Computed values

At the r2SCAN meta-GGA level, the indium monophosphide(0 0 1) surface [P4<sub>2</sub>/mnm, tetragonal] (10.4 Å film) shows a VBM depth below vacuum of 5.30 eV. In the lab, InP (F-43m) shows an ionisation energy of 5.7 eV (sum of gap and electron affinity). At the r2SCAN+rVV10 level, the (110) surface of MgTi2Mo [P4/mmm] (4.5 Å film) shows an electronic density of states near the Fermi level (within about 0.2 eV) of 1.052 states/eV per atom. According to DFT (PBEsol), substitutional tellurium on the selenium site (TeSe) (6-fold site) in Y<sub>4</sub>Se<sub>3</sub>O<sub>2</sub> [C2/m, monoclinic] (1 in 9) has an electronic density of states near the Fermi level (within about 0.4 eV) of 0.332 states/eV per atom. According to DFT (PBEsol), Ca10N4Se3S [P1] has an arithmetic mean of the Voigt and Reuss shear moduli of 30.19 GPa, an aggregate Young's modulus Y (VRH) of 77.56 GPa, a largest normal-mode wavenumber at the simulation cell's Brillouin-zone center of 430.2 cm⁻¹, a mixing energy relative to Ca<sub>5</sub>N<sub>2</sub>Se<sub>2</sub> and Ca<sub>5</sub>N<sub>2</sub>S<sub>2</sub> in the C2/m structure of 1.174 meV per atom, a ν<sub>VRH</sub> of 0.284 and a longitudinal wave velocity of the polycrystalline aggregate of 5.599 km s⁻¹. At the r2SCAN meta-GGA level, substitutional tin on the tungsten site (SnW) (site 1 of 2) in gamma-tungstic oxide (1 in 8) shows an a of 7.711 angstrom, a lattice constant b of 7.664 angstrom, a lattice parameter c of 10.88 angstrom, a doped-site bond distance d<sub>avg</sub>, averaged over the 6 nearest neighbours of 2.019 angstrom and a volume change per atom of 5.346 %. At the HSEsol level, the WZnAl<sub>2</sub>(1 0 0) surface [I-4m2, tetragonal] (3.7 Å film) shows a work function φ of 3.99 eV. At the BLYP level, Si substituting for C in Ta3CN2 [P-6m2] (1 in 8) shows an electronic density of states near the Fermi level (within about 0.4 eV) of 0.422 states/eV per atom. According to DFT (PBEsol), the Ru<sub>2</sub>Rh<sub>3</sub>Pt<sub>4</sub>(1 0 0) surface [C2/m, monoclinic] (10.9 Å film) has a surface energy σ of 3.12 J/m^2. According to r2SCAN meta-GGA, Ir<sub>2</sub>Sn [Pnma, orthorhombic] has a ρ of 17.36 g/cc, a mean NN distance of 2.686 angstrom, an a of 5.683 angstrom, a lattice constant b of 4.109 angstrom, a lattice parameter c of 8.243 angstrom and an average distance from Ir to its 13 nearest neighbors of 2.898 angstrom. At the r2SCAN meta-GGA level, Fe<sub>6</sub>CoPt<sub>2</sub>Ni [P4mm, tetragonal] shows a net magnetization of 2.12 Bohr magnetons per atom. At the DFT-LDA level, ScU<sub>3</sub>Re<sub>8</sub> [P3m1, trigonal] shows a net magnetization of 0.08 Bohr magnetons per atom. At the HSE06 hybrid DFT level, the LaTaN<sub>2</sub>O(0 1 0) surface [P2<sub>1</sub>/m, monoclinic] (5.8 Å film) shows a calculated bandgap of 3.19 eV. Experiment gives bulk LaTaN2O (perovskite) an optical gap of 2.0 eV (powder, 298 K, diffuse reflectance onset). At the vdW-DF-C09 level, substitutional rhenium on the magnesium site (ReMg) in antifluorite dimagnesium germanide (1 in 16) (remark: doubtful: it includes the strain energy of another functional's geometry) shows a substitution energy E<sub>sub</sub> of 3.80 eV. At the HISS level, the (10-10) surface of CsVMo2O8 [P-3m1] (4.9 Å film) shows a VBM depth below vacuum of 6.57 eV. According to HISS+SOC, the BaInGa<sub>2</sub>Ge(1 0 0) surface [C2, monoclinic] (9.7 Å film) has a calculated bandgap of 0.00 eV. At the PET-MAD-S 1.6 (machine-learned potential) level, a neutral phosphorus monovacancy (VP) (site 2 of 3) in Nb<sub>8</sub>As<sub>3</sub>P<sub>5</sub> [Cmm2, orthorhombic] (32-atom cell, from the pure elements) shows a defect formation enthalpy ΔH<sub>f</sub> of 4.16 eV.